Calculated properties

## C-type yttrium oxide, Sb_Y, Y sublattice position coordinated by 6 O atoms, mean separation 2.28 Å, total spin magnetization 1 μB (charge state +1), 0 μB (charge state 0)
hybrid DFT (HSE06) results
remark: one charge is never the lowest (negative U)
ΔQ (+1/0): 2.88 amu^½ Å
largest single-atom relaxation between charge states +1 and 0: 0.34 Å

## near-interface N vacancy complexed with 2 H atoms for SiO₂ on the polar faces of GaN, SiO₂/GaN interface 1, gallium-polar (0001) orientation of the GaN, 1.3 Å into the GaN
HISS results
remark: one site in one model; the passivant doesn't stay bonded at the defect; the defect moves or rebonds away from this site; includes a wider rearrangement of the stack; its depth differs with its charge; the same calculation in HSE06 missed its lab check
+5/+1 trap level above the GaN valence band edge: 1.71 eV